1. Ba4PuRu3O12 [R-3m]: r2SCAN+U Ba 5p electron count per atom (filled states) 5.9, normalized first moment of the occupied Ba 5p projected density of states about E_F -12.62 eV, Pu 6d electron count per atom (filled states) 1.6, normalized first moment of the occupied Pu 6d projected density of states about E_F -4.40 eV, Pu 5f electron count per atom (filled states) 4.8, normalized first moment of the occupied Pu 5f projected density of states about E_F -2.16 eV
2. VOF2 [#1]: r2SCAN+U effective density of states in the valence band at 300 K 5.4e+20 cm⁻³, E(VB) − E(VB−1) in the spin channel of the valence-band maximum 0.04 eV, energy separation between the spin-up and spin-down valence-band maxima 0.13 eV
3. WZrMgO6 [#102]: r²SCAN closest W–O contact distance 1.91 Å, closest Mg–O contact distance 2.08 Å, closest Zr–O contact distance 2.08 Å
4. C9H10N4O2 [P-1]: r2SCAN+rVV10 electron DOS mass m_de 4.4 m0, electron effective density of states (Nc) at 300 K 2.3e+20 cm⁻³, energy offset of the second conduction band from the first 0.01 eV, m_h 4.9 m0, density of states effective mass of holes 6.1 m0, effective density of states in the valence band at 300 K 3.8e+20 cm⁻³
5. ZnLiNa2Br5 [#36]: r2SCAN+rVV10 closest Zn–Br contact distance 2.35 Å, closest Li–Br contact distance 2.55 Å, closest Na–Br contact distance 2.93 Å
6. Ga3Pd4MgBa2 [#115]: r²SCAN DOS at the Fermi level 0.50 per eV per atom
7. PuK2Br6 [#12]: r2SCAN+U band center ε_4p − E_VBM of occupied Br states -1.16 eV
8. HgCa2K3F9 [#164]: r²SCAN calculated smallest direct gap 4.32 eV, calculated band gap with SOC 4.13 eV
9. Bi2CaO5 [#63]: r²SCAN modulus of the bismuth nuclear quadrupole coupling e²Qq/h 192 MHz, highest Bi NQR frequency 31.4 MHz
10. BiPt9Mg2 [#123]: r²SCAN imaginary part of the interband dielectric function at 3 eV 19, imaginary part of the interband dielectric function at 5 eV 6.3
11. ZnPt3Y2Si4 [#115]: r²SCAN N(E_F) with SOC 0.28 per eV per atom, cohesion energy calculated with SO coupling 5.40 eV/atom
12. Sn8Co2Sr [#66]: r²SCAN ΔH_f -0.11 eV/atom
13. GaVO3 [Pnma]: r2SCAN+U ΔH_f -2.25 eV/atom
14. SnIn4Mg3 [#12]: r²SCAN reflectance at a wavelength of 450 nm 76 %, reflectance at a wavelength of 550 nm 81 %, reflectance at a wavelength of 633 nm 85 %, reflectance at a wavelength of 650 nm 85 %
15. CaSeO4 [#141]: r²SCAN electron DOS mass m_de 0.55 m0, electron effective density of states (Nc) at 300 K 1e+19 cm⁻³, energy offset of the second conduction band from the first 1.54 eV, m_h 4.0 m0, density of states effective mass of holes 5.6 m0, effective density of states in the valence band at 300 K 3.4e+20 cm⁻³
16. Ga2LaSr [#11]: r²SCAN unscreened Drude plasma energy 1.93 eV, lowest principal unscreened plasma frequency 1.38 eV, lowest plasmon energy ħω_pl 11.53 eV, solar absorptance of an opaque sample 50 %, visible light transmission (VLT) through a 10 nm film 26 %, width of the photon-energy range with hyperbolic dispersion 0.00 eV
17. cubic Laves phase Ni2Y: r²SCAN DOS at the Fermi level 0.39 per eV per atom
18. IrFeCr2 [#71]: r²SCAN average imaginary part of the interband relative permittivity (800–2500 nm) 46
19. ZnLa3Si [#2]: r²SCAN (remark: metallic, and in good metals electrons carry most of the heat) B/G ratio 2.94, speed of sound (longitudinal) 3.04 km s⁻¹, S-wave velocity V_S 1.47 km s⁻¹, mean sound speed 1.65 km s⁻¹, T_D 159 K, minimum lattice thermal conductivity 0.35 W/(m·K)
20. TiMn2Ge [#225]: r²SCAN elastic modulus c11 128 GPa, elastic modulus c12 78.5 GPa, elastic modulus c44 87.8 GPa
21. WBa3O5Cl2 [#63]: r²SCAN electron effective mass along [100] 1.6 m0, c-axis electron effective mass 2.1 m0
22. Cu2ScLaSi2 [#164]: r²SCAN bulk modulus K 100 GPa
23. ordered CaTe0.5S0.5 [#194]: r2SCAN+rVV10 bulk modulus K 51 GPa
24. C16H28N6O16U2 [#2]: r2SCAN+rVV10 ΔH_f -0.67 eV/atom